DFT results

Formula	Case	Functional	Result
gaseous GaCl2(NSi2H6)⁻	doublet, anion of: dichloro(disilylamido)gallium	ωB97X-D3(BJ)	energy of zero-point vibrations 1.613 eV
gaseous TeH(OEt)⁺	doublet, cation of: ethoxohydridotellurium	ωB97X-D3(BJ)	energy of zero-point vibrations 2.110 eV
gaseous InMe(OiPr)	name: isopropoxo(methyl)indium	ωB97X-D3(BJ)	energy of zero-point vibrations 3.615 eV
gaseous SiF4(PMe3)	name: tetrafluoro(trimethylphosphine)silicon	ωB97X-D3(BJ)	energy of zero-point vibrations 3.473 eV
gaseous SnEt2Cl⁻	singlet, anion of: chlorodiethyltin	ωB97X-D3(BJ)	energy of zero-point vibrations 3.528 eV
gaseous AlH(SMe)⁻	singlet, anion of: hydrido(methanethiolato)aluminium	ωB97X-D3(BJ)	energy of zero-point vibrations 1.204 eV; lowest harmonic vibrational frequency 96 cm⁻¹; ω_max (harmonic) 3113 cm⁻¹
gaseous Ni(PF3)2⁻	doublet, anion of: bis(trifluorophosphine)nickel	ωB97X-D3(BJ)	energy of zero-point vibrations 0.525 eV
gaseous BaH⁻	singlet, anion of: barium monohydride	ωB97X-D3(BJ)	energy of zero-point vibrations 0.060 eV; harm. freq. 974 cm⁻¹